gaseous MnI(CO)4, name: tetracarbonyliodomanganese by binary-encounter-Bethe (BEB) theory on G0W0 levels//ωB97X-D3(BJ) (remark: not checked against measurements) → total electron-impact ionization cross section at 70 eV 20.1 Å², total electron-impact ionization cross section at 100 eV 20.2 Å², total electron-impact ionization cross section at 200 eV 17.0 Å², total electron-impact ionization cross section at 500 eV 10.6 Å², total electron-impact ionization cross section at 1000 eV 6.56 Å²
gaseous CHBrI, name: bromoiodomethyl radical by binary-encounter-Bethe (BEB) theory on G0W0 levels//ωB97X-D3(BJ) (remark: not checked against measurements) → total electron-impact ionization cross section at 70 eV 12.1 Å², total electron-impact ionization cross section at 100 eV 11.2 Å², total electron-impact ionization cross section at 200 eV 8.29 Å², total electron-impact ionization cross section at 500 eV 4.61 Å², total electron-impact ionization cross section at 1000 eV 2.73 Å²
gaseous PtCl2(PMe3), name: dichloro(trimethylphosphine)platinum by binary-encounter-Bethe (BEB) theory on G0W0 levels//ωB97X-D3(BJ) (remark: not checked against measurements) → total electron-impact ionization cross section at 70 eV 27.7 Å², total electron-impact ionization cross section at 100 eV 26.5 Å², total electron-impact ionization cross section at 200 eV 20.7 Å², total electron-impact ionization cross section at 500 eV 12.0 Å², total electron-impact ionization cross section at 1000 eV 7.20 Å²
gaseous PH2(hmds), name: (bis(trimethylsilyl)amino)phosphine by binary-encounter-Bethe (BEB) theory on G0W0 levels//ωB97X-D3(BJ) (remark: not checked against measurements) → total electron-impact ionization cross section at 70 eV 32.9 Å², total electron-impact ionization cross section at 100 eV 31.4 Å², total electron-impact ionization cross section at 200 eV 24.1 Å², total electron-impact ionization cross section at 500 eV 13.8 Å², total electron-impact ionization cross section at 1000 eV 8.26 Å²
gaseous Sn(OH)(dmamp), name: (1-dimethylamino-2-methyl-2-propoxo)(hydroxo)tin by binary-encounter-Bethe (BEB) theory on G0W0 levels//ωB97X-D3(BJ) (remark: not checked against measurements) → total electron-impact ionization cross section at 70 eV 27.9 Å², total electron-impact ionization cross section at 100 eV 27.2 Å², total electron-impact ionization cross section at 200 eV 21.6 Å², total electron-impact ionization cross section at 500 eV 12.7 Å², total electron-impact ionization cross section at 1000 eV 7.70 Å²
gaseous P(OMe)3, name: trimethoxyphosphine by binary-encounter-Bethe (BEB) theory on G0W0 levels//ωB97X-D3(BJ) (remark: not checked against measurements) → total electron-impact ionization cross section at 70 eV 17.3 Å², total electron-impact ionization cross section at 100 eV 17.2 Å², total electron-impact ionization cross section at 200 eV 14.0 Å², total electron-impact ionization cross section at 500 eV 8.42 Å², total electron-impact ionization cross section at 1000 eV 5.15 Å²
gaseous LaCp2Br, name: bromobis(cyclopentadienyl)lanthanum by binary-encounter-Bethe (BEB) theory on G0W0 levels//ωB97X-D3(BJ) (remark: not checked against measurements) → total electron-impact ionization cross section at 70 eV 34.3 Å², total electron-impact ionization cross section at 100 eV 32.7 Å², total electron-impact ionization cross section at 200 eV 25.3 Å², total electron-impact ionization cross section at 500 eV 14.5 Å², total electron-impact ionization cross section at 1000 eV 8.73 Å²
gaseous RuS3, name: ruthenium trisulfide by binary-encounter-Bethe (BEB) theory on G0W0 levels//ωB97X-D3(BJ) (remark: not checked against measurements) → total electron-impact ionization cross section at 70 eV 16.8 Å², total electron-impact ionization cross section at 100 eV 15.9 Å², total electron-impact ionization cross section at 200 eV 12.1 Å², total electron-impact ionization cross section at 500 eV 6.94 Å², total electron-impact ionization cross section at 1000 eV 4.16 Å²
gaseous MgCpPh, name: (cyclopentadienyl)(phenyl)magnesium by binary-encounter-Bethe (BEB) theory on Hartree-Fock orbitals with an ωB97M-V threshold (remark: not checked against measurements) → total electron-impact ionization cross section at 70 eV 26.2 Å², total electron-impact ionization cross section at 100 eV 25.2 Å², total electron-impact ionization cross section at 200 eV 19.7 Å², total electron-impact ionization cross section at 500 eV 11.4 Å², total electron-impact ionization cross section at 1000 eV 6.89 Å²
gaseous GaH(OMe), name: hydrido(methoxo)gallium by binary-encounter-Bethe (BEB) theory on G0W0 levels//ωB97X-D3(BJ) (remark: not checked against measurements) → total electron-impact ionization cross section at 70 eV 8.63 Å², total electron-impact ionization cross section at 100 eV 8.53 Å², total electron-impact ionization cross section at 200 eV 7.08 Å², total electron-impact ionization cross section at 500 eV 4.44 Å², total electron-impact ionization cross section at 1000 eV 2.81 Å²
gaseous AsH(vinyl), name: hydrido(vinyl)arsenic by binary-encounter-Bethe (BEB) theory on G0W0 levels//ωB97X-D3(BJ) (remark: not checked against measurements) → total electron-impact ionization cross section at 70 eV 9.88 Å², total electron-impact ionization cross section at 100 eV 9.28 Å², total electron-impact ionization cross section at 200 eV 7.00 Å², total electron-impact ionization cross section at 500 eV 3.95 Å², total electron-impact ionization cross section at 1000 eV 2.35 Å²
gaseous LuH3, name: lutetium trihydride by binary-encounter-Bethe (BEB) theory on G0W0 levels//ωB97X-D3(BJ) (remark: not checked against measurements) → total electron-impact ionization cross section at 70 eV 6.48 Å², total electron-impact ionization cross section at 100 eV 6.25 Å², total electron-impact ionization cross section at 200 eV 5.14 Å², total electron-impact ionization cross section at 500 eV 3.43 Å², total electron-impact ionization cross section at 1000 eV 2.34 Å²
gaseous GaMe2(hfac), name: (hexafluoroacetylacetonato)dimethylgallium by binary-encounter-Bethe (BEB) theory on G0W0 levels//ωB97X-D3(BJ) (remark: not checked against measurements) → total electron-impact ionization cross section at 70 eV 25.9 Å², total electron-impact ionization cross section at 100 eV 26.8 Å², total electron-impact ionization cross section at 200 eV 23.4 Å², total electron-impact ionization cross section at 500 eV 15.1 Å², total electron-impact ionization cross section at 1000 eV 9.53 Å²
gaseous Co(CF3)(CO)3, name: tricarbonyl(trifluoromethyl)cobalt by binary-encounter-Bethe (BEB) theory on Hartree-Fock orbitals with an ωB97M-V threshold (remark: not checked against measurements; its ionization threshold is unsure; a ground state's spin is unsure) → total electron-impact ionization cross section at 70 eV 13.5 Å², total electron-impact ionization cross section at 100 eV 14.6 Å², total electron-impact ionization cross section at 200 eV 13.5 Å², total electron-impact ionization cross section at 500 eV 9.09 Å², total electron-impact ionization cross section at 1000 eV 5.85 Å²
gaseous MnMe2, name: dimethylmanganese by binary-encounter-Bethe (BEB) theory on G0W0 levels//ωB97X-D3(BJ) (remark: not checked against measurements) → total electron-impact ionization cross section at 70 eV 10.6 Å², total electron-impact ionization cross section at 100 eV 10.4 Å², total electron-impact ionization cross section at 200 eV 8.46 Å², total electron-impact ionization cross section at 500 eV 5.14 Å², total electron-impact ionization cross section at 1000 eV 3.17 Å²
gaseous Ga(hfac), name: (hexafluoroacetylacetonato)gallium by binary-encounter-Bethe (BEB) theory on G0W0 levels//ωB97X-D3(BJ) (remark: not checked against measurements) → total electron-impact ionization cross section at 70 eV 20.0 Å², total electron-impact ionization cross section at 100 eV 21.0 Å², total electron-impact ionization cross section at 200 eV 18.8 Å², total electron-impact ionization cross section at 500 eV 12.3 Å², total electron-impact ionization cross section at 1000 eV 7.87 Å²